Fe4Rh5Cu in P4/mmm, (101) surface, 5.8 Å film; DFT (r2SCAN); work function 4.07 eV
NbW in Fd-3m, (111) surface plane, thickness t = 7.4 Å; DFT (r2SCAN); work function 3.43 eV
CaSc4Zn5 in P4/mmm, (101) surface, 13.2 Å film; r²SCAN+D3(BJ); work function 3.45 eV
USb in Fm-3m, (001) surface, 9.1 Å film; DFT (r2SCAN); work function 3.62 eV
TaPd<sub>3</sub> in Pmmn, (001) surface plane, thickness t = 9.7 Å; hybrid DFT (HSE06); work function 4.79 eV
YPdGa in Pnma, (001) surface plane, thickness t = 3.8 Å; DFT (PBEsol); work function 2.88 eV
SrRhAs in P2<sub>1</sub>3, (001) surface plane, thickness t = 6.5 Å; DFT (PBEsol); work function 3.30 eV
Hf<sub>3</sub>RhCu<sub>2</sub>, (110)-oriented slab, roughly 9 Å in thickness, a {110} face of the cubic parent, outermost copper substituted with silver; vdW-DF3-opt1; work function 4.41 eV
Co<sub>2</sub>Pt, (110)-oriented slab, roughly 7 Å in thickness, a {100} face of the cubic parent, outermost cobalt substituted with iron; DFT (r2SCAN); work function 4.98 eV
Pd<sub>6</sub>Ge<sub>2</sub>S in P-62m, (10-10) surface plane, thickness t = 6.0 Å; hybrid DFT (HSE06); work function 4.75 eV
Pd<sub>2</sub>Se<sub>3</sub> in Pbcn, (010) surface plane, thickness t = 13.0 Å; r²SCAN+SOC; work function 5.54 eV
Mg<sub>2</sub>Ag<sub>2</sub>In, (100)-oriented slab, slab thickness of about 8 Å, indexed in the ordered cell, Ag atoms nearest the surface replaced with Cu; hybrid DFT (HSE06); work function 3.76 eV
Ni3AgAl4 in P4/mmm, (110) surface, 10.2 Å film; hybrid DFT (HSE06) (remark: doubtful); work function 4.69 eV
Ti3Ir2NiGa3 in P-62m, (10-10) surface, 12.3 Å film; DFT (r2SCAN); work function 4.32 eV
CoCu<sub>2</sub>Al<sub>3</sub> in P3m1, (11-20) surface plane, thickness t = 6.8 Å; DFT (r2SCAN); work function 4.28 eV
Hf<sub>2</sub>S<sub>3</sub> in C2/m, (010) surface plane, thickness t = 21.2 Å; hybrid DFT (HSE06); work function 3.88 eV
YCuPb in P63mc, (10-10) surface, 3.9 Å film; DFT (r2SCAN); work function 4.05 eV
Sm-type elemental lithium, (0001) surface plane, thickness t = 5.0 Å; BLYP; work function 3.00 eV [experimental value: Li (phase not stated): work function 2.9 eV (polycrystal, flagged as not well substantiated, field emission)]
Ir<sub>5</sub>Rh<sub>4</sub> in Immm, (010) surface plane, thickness t = 8.1 Å; HISS; work function 4.48 eV
V<sub>3</sub>Mo in Cmcm, (110) surface plane, thickness t = 9.8 Å; hybrid DFT (HSE06); work function 3.99 eV
AuSn<sub>3</sub>Sb in P2<sub>1</sub>/c, (001) surface plane, thickness t = 5.9 Å; DFT (PBEsol); work function 4.14 eV
Fe<sub>5</sub>CoPt<sub>4</sub> in Pmmm, (110) surface plane, thickness t = 4.3 Å; hybrid DFT (HSE06); work function 4.66 eV
Sc3Ru2Cu in P4/mmm, (110) surface, 6.8 Å film; r²SCAN-L; work function 4.03 eV
anti-NiAs-type rhodium monoboride, (10-10) surface plane, thickness t = 8.7 Å; DFT (PBEsol); work function 4.42 eV